crystal, space group, theory, modulus of the tantalum nuclear quadrupole coupling e²Qq/h [MHz], highest Ta NQR frequency [MHz]
intermetallic Hf2TaRh5, Pbam, r2SCAN, 1141, 240